Compound; System; Method; Remark; Bader charge QB (reacting Si, TS) [e]; Bader charge QB (reacting F, TS) [e]
α-cristobalite SiO2(101) with a surface NH2 density of 4.9 nm⁻²; "etch step (*O)SiF3 + HF(g) + H2O(g) → *OH + H2O(g) + SiF4(g) (HF breaking the last Si-O back bond, with H2O as the proton's relay; once the site has reacted with 2 HF), in-plane cell area of 1.63 nm²"; r²SCAN+rVV10; "the saddle covers only a later part of the step; the surface is metastable, as it has a lower form; charges from the smooth valence density"; 3.30; -0.85